Calculated properties

At the HSE12s level, a Nb₂Ni₂GeSi(010) slab (Pmc2₁, No. 26) (thickness t = 14.2 Å) shows a calculated band gap of 0.00 eV.
At the DFT (PBEsol) level, Co₇Rh (Imm2, No. 44) shows a lattice constant a of 2.511 Å, a lattice constant b of 16.07 Å, a lattice constant c of 4.316 Å, a density of 9.828 g/cm³, a mean distance to the nearest neighbour of 2.439 Å and a mean distance from Rh to its 12 nearest neighbours of 2.512 Å.
At the N12 level, a Ca₄Zn₃In(100) slab (I4/mmm, No. 139) (thickness t = 13.0 Å) (remark: doubtful: it includes the strain energy of another functional's geometry) shows a surface energy of 0.78 J/m2.
At the DFT (PBEsol) level, Yb₄H₄BrCl₃ (I4mm, No. 107) (remark: doubtful: it relaxed to a cell whose proportions differ from the given one's by over 8%) shows an energy of formation of -1.49 eV/atom.
At the r2SCAN meta-GGA level, Bi_Hf (site 2 of 2) in Ba₄Hf₃S₁₀ (I4/mmm, No. 139) (1 out of 6) (remark: doubtful: the moment doesn't fit the electron count, so bands are partly filled on this k-mesh) shows a net spin moment of the cell of 0.723 μB and a largest spin moment on one atom of 0.059 μB.
According to r2SCAN+D3(BJ)-ATM, Sb_Ti in Hf₂TiSiO₈ (I4̄m2, No. 119) (1 out of 4) (remark: doubtful: it includes the strain energy of another functional's geometry) has a substitution energy of 7.92 eV.
According to HISS, a LuSeO₃F(010) slab (P2₁/m, No. 11) (thickness t = 3.4 Å) has an electron affinity of 2.03 eV.
At the vdW-DF level, Hg substituting for Zn (next to 1 Pd and 9 Zn) in LaPdZn11 (P-1) (1 in 22) shows a density of states within about 0.4 eV of the Fermi level of 0.332 states/eV per atom.
At the HSE12 level, a Bi₄SeTe₅(010) slab (C2/m, No. 12) (thickness t = 8.7 Å) shows a calculated smallest direct gap of 0.729 eV.
At the vdW-DF level, the (11-20) surface of AlB3P2As2 (P3m1) (5.1 Å film) shows an electron affinity of 5.24 eV.
According to HSE06 hybrid DFT, In_Au in Ca₂PtAu (P4/mmm, No. 123) (1 out of 8) has a substitution energy of 0.74 eV.
According to DFT (PBEsol), BaPdSiGe₂ (I4mm, No. 107) has a bulk modulus of 84 GPa.